Calculated properties

Within DFT (PBEsol), a neutral Sn vacancy in RhSn4 (C2/m) (30-atom cell, Rh-rich) (remark: doubtful: the cell, or its vacuum, may be too small for this result) is found to have a defect formation energy of 1.01 eV. A neutral Ta antisite on the Nb site in Ta₆Nb (R3̄) (35-atom cell, Ta-rich) was studied in MS1 (remark: doubtful: it includes the strain energy of another functional's geometry), where its defect formation energy equals 0.10 eV. A neutral missing N atom (next to 3 Ge and 1 Zr) in Zr₃Ge₃N₈ (Imm2) (28-atom cell, from the pure elements) was studied in rMS-RPBEl (remark: doubtful: it includes the strain energy of another functional's geometry), where its defect formation energy equals 1.07 eV. Within optB86b-vdW, a neutral missing Bi atom (site 3 of 3) in Sc₂Bi₃SbTe₉ (P1) (30-atom cell, from the pure elements) (remark: doubtful: it includes the strain energy of another functional's geometry) is found to have a defect formation energy of 2.28 eV. Within r²SCAN+rVV10, a neutral missing N atom in In₄NP₃ (Amm2) (32-atom cell, from the pure elements) is found to have a defect formation energy of 0.93 eV. A neutral missing Ti atom (6-fold site) in Ti₇Al₆ (R3̄m) (52-atom cell, Al-rich) was studied in DFT (r2SCAN), where its defect formation energy equals 0.62 eV. A neutral missing Ge atom in BaPd₃Ge (Imma) (30-atom cell, from the pure elements) was studied in DFT (PBEsol), where its defect formation energy equals 2.77 eV. Within PET-OMAD-S (machine-learned potential), a neutral missing Nb atom (15-fold site) in Nb₆CP₂ (C2/m) (27-atom cell, from the pure elements) is found to have a defect formation energy of 3.08 eV.